Calculated properties

SOGGA gives Mg2LuAs2 [P-3m1] a volume of 21 Å³/atom.
DFT-LDA gives Sn₂Se₃ [R3̄m, rhombohedral] a volume of 24 Å³/atom.